DFT results

crystal, space group, theory, remark, E_f [eV atom⁻¹]
Ag-Au-In compound AgAu₃In, "C2/c, #15", GGA-PBEsol, -, -0.12
PoCl2, Fm-3m, GGA-PBEsol, -, -0.14
Cu-Co compound CuCo₇, "P6̄m2, #187", r2SCAN meta-GGA, -, 0.04
Fe-Ir-In compound FeIr₄In₃, "P4/mmm, #123", MACE-MPA-0 (machine-learned potential), -, 0.01
lithium lutetium manganese selenide (Li₂LuMnSe₄), "P2/m, #10", r2SCAN meta-GGA, -, -1.44
LiZnGe, P63/mmc, PET-OMAD-S (machine-learned potential), -, -0.22
mercury thallium aluminum chloride (Hg₂TlAlCl₄), "Cm, #8", SCAN+rVV10, doubtful: it includes the strain energy of another functional's geometry, -1.20
Ge₂H₇NS, "Cc, #9", r2SCAN+rVV10+SOC, doubtful: it includes the strain energy of another functional's geometry, -0.13
Hf-Fe-Al compound HfFeAl₅, "P4/mmm, #123", MACE-MPA-0 (machine-learned potential), -, -0.40
barium scandium tin oxide (Ba₂Sc₂Sn₂O), "I4/mmm, #139", OFR2, -, -1.45
scandium lead tantalum oxide (ScPb₂TaO₆), "P2₁/c, #14", r2SCAN+rVV10, doubtful: it includes the strain energy of another functional's geometry, -2.71
CoPtPdNi, P2/m, r2SCAN meta-GGA, -, -0.03
sodium bismuth oxide (Na₅BiO₅), "C2/m, #12", GGA-PBEsol, -, -1.42
C10CdMn2O10, P-1, r2SCAN+rVV10, -, -0.78
Al₄In₂N₃Sb₃, "P3m1, #156", HSE06 hybrid DFT, doubtful: it includes the strain energy of another functional's geometry, -0.23
hafnium titanium carbide (HfTi₂C₂), "P3m1, #156", r2SCAN meta-GGA, -, -0.85